At the PBEsol on rescaled r2SCAN geometries level, a freestanding (100) thin film (t = 3.08 nm) of cubic TaN (tantalum mononitride) (Fm-3m) (14 atomic layers) (remark: partly reconstructed from the ideal cut) shows a Fermi-level DOS per atom of 0.401 states/(eV atom).
According to r2SCAN on PBEsol geometries, structurally amorphous Ta60N15O25 (melt-quenched) (remark: a learned potential made the glass) has a g(EF) of 0.40 states/(eV atom).
At the RPBE on rescaled r2SCAN geometries level, a freestanding (0001) thin film (t = 1.75 nm) of hexagonal TaSi2 (tantalum disilicide) (P6222) (8 atomic layers) shows a Fermi-level DOS per atom of 0.651 states/(eV atom).
At the r2SCAN meta-GGA level, a free-standing 2.29 nm thick (110) film of OsSi (Pm-3m) (11 atomic layers) shows a Fermi-level DOS per atom of 0.244 states/(eV atom).